6-atom Ta cluster on bare distorted cubic TaN(100)
functional: PBEsol
remark: a soft, vacancy-free slab, unlike the real crystal; the same calculation in r2SCAN+rVV10 missed its lab check; reactions weren't searched for, so a lower one may exist
energy of the configuration with broken surface bonds relative to the lowest-energy intact one: -0.34 eV